Simulation summary

PdAgO₂ (Pmmm) | LAK | density of states within about 0.2 eV of the Fermi level: 0.414 states/eV per atom | mean Fermi velocity: 3.268 10⁵ m/s